| formula | symmetry | case | functional | remark | result |
|---|---|---|---|---|---|
| gas-phase reaction HCl + cyclo[OSiH2OSiH2] → HOSiH2OSiH2Cl | - | second reactant: a molecular model of a siloxane ring of two Si; surface modeled: silica | ωB97X-D3(BJ) | - | reaction-centre Si charge in the product by Hirshfeld partitioning 0.44 e |
| a Se vacancy near the interface of amorphous HfO2 on monolayer WSe2 | - | 1.6 Å into the monolayer WSe2 from interface 2, at a site bonded to 3 W | HISS | one site in one model; the same calculation in HSE06 missed its lab check | Hubbard U of the defect level, U_eff, with q = -1 as the middle charge state 0.66 eV |
| neutral Si atom interacting with a neutral Fe atom in vacuum | - | for the lowest-energy unrestricted determinant found | scalar-relativistic r²SCAN | - | net number of unpaired spins at a separation of 0.2 Å 2; net number of unpaired spins at a separation of 0.25 Å 2; net number of unpaired spins at a separation of 0.3 Å 0.00; net number of unpaired spins at a separation of 0.35 Å 0.00; net number of unpaired spins at a separation of 0.4 Å 0.00; net number of unpaired spins at a separation of 0.45 Å 0.00 |
| the reaction AlH(CH3)2* + RhCl3* → AlH(CH3)2Cl* + RhCl2* on Al/Rh-terminated RhAl(110) | - | - | RPBE//rev-vdW-DF2 | a bond is so stretched that an adsorbate may be little more than its pieces; the saddle is only one stage's, and another may be higher; DFT didn't follow the whole path | E_TS − E_IS, with the reactants adsorbed separately as the initial state 0.22 eV |
| vacancy-compensated N-doped ZrO2 in the antipolar Pbca phase (anion sites 6.25% N, O sites 3.12% vacant) | - | Zr32O58N4 supercell, zero stress | PBEsol | not checked against measurements | shortest pseudocubic lattice parameter 5.048 Å; b_pc (a_pc ≤ b_pc ≤ c_pc) 5.096 Å; largest of the three pseudocubic cell lengths 5.219 Å |
| gaseous Ga(OEt)2 | - | name: diethoxogallium | PBE0-D3(BJ)//ωB97X-D3(BJ) | not checked against measurements | vertical ionisation energy (VIE) 8.05 eV; IE_ad 6.98 eV; vertical electron affinity (VEA) 1.48 eV; AEA 2.15 eV; vertical detachment energy of the anion 2.61 eV |
| Ni5Al3 | Cmmm | (100) top surface, current in that plane and perpendicular to [001], single crystal with fully diffuse surfaces, with the a axis shorter than b | r²SCAN + a Boltzmann size-effect model | not checked against measurements; its bulk resistivity comes from a calculation that missed its lab check | resistivity of a 5 nm wide square wire at 295 K 63.1 μΩ·cm; resistivity of a 10 nm wide square wire at 295 K 40.4 μΩ·cm; resistivity of a 20 nm wide square wire at 295 K 29.0 μΩ·cm |
| adsorbate-free Al (111) facet | - | O atom (bonded to C, and to Al of the surface) of intact adsorbed acetic acid, surface coverage 0.91 nm⁻² | PBEsol ΔSCF on r²SCAN+rVV10 geometries | its lab check passed, but had no case like this | E_B(O 1s) (E_F = 0, calibrated to one experimental line) 531.25 eV |
| cubic diamond (carbon) | - | copper on a lattice site, charge -2, spin 1/2, about Cs symmetry, nucleus: C with 4 C at 1.53 to 1.55 Å, 3.97 Å from the atom with the most spin | DD-PBE0 on HSE06 geometries | - | ¹³C isotropic hyperfine parameter a_iso 21.1 MHz; anisotropic ¹³C HFC A_aniso (A∥ = A_iso + 2A_aniso) 2.52 MHz; Voronoi spin population of the atom 0.020 electrons |
| a-In-Zn-O (cation ratio In:Zn = 1:2) | - | In atom (neighbours O at 2.05, 2.05, 2.08 and 2.10 Å; nearest metal Zn at 3.06 Å; 2.52 Å from the defect) at an O vacancy (charge +1; the missing O was bonded to 4 In; nearest metals In at 1.9 Å, In at 2.0 Å, In at 2.5 Å, Zn at 2.9 Å and In at 3.0 Å) | HSE06 on r²SCAN geometries | a learned potential made the glass; it may ionize in a larger cell; this form is never the stable one in HSE06 | integrated s spin density within the atom's PAW sphere 0.002 electrons; p component of the local spin magnetization in the PAW sphere -0.001 electrons; d spin density integrated over the atom's PAW sphere 0.002 electrons |
| amorphous InGaZnO_x (In/Ga/Zn molar ratio 5/1/3) | - | O atom (bonded to 2 In and 2 Zn; to 3 In and 2 Zn without the defect; 2.65 Å from the defect) at an O vacancy holding one H (charge +1; as H on metal; the missing O was bonded to 3 In and 1 Zn; nearest metals In at 2.0 Å, In at 2.4 Å, In at 2.5 Å, Zn at 2.9 Å and In at 3.4 Å) | r²SCAN | such values missed their lab check; a learned potential made the glass; the structure isn't a minimum in HSE06 | electric quadrupole coupling constant C_Q of the O-17 nucleus -1.86 MHz; asymmetry η_Q of the quadrupole coupling tensor 0.72 |
| reaction Mo(PhEt)2* → Mo(cyclo[C(CHCH3)CHCHCHCHCH])(PhEt)* + H* on Mo(110) precovered with 9.1 O per nm² | - | 1.75 nm² cell, PhEt: ethylbenzene | rev-vdW-DF2 | this method missed its lab check on clean surfaces' barriers; it binds differently on the clean surface; the clean surface's cell may differ in width | change in transition-state energy from the clean surface, with both energies relative to the gas 0.76 eV |